First-principles data

formula	symmetry	case	method	work function [eV]
Cr1 Mn1 S4 Zn1	#74	(001) surface, outermost layer Cr2S4, subsurface Zn	r2SCAN meta-GGA	5.5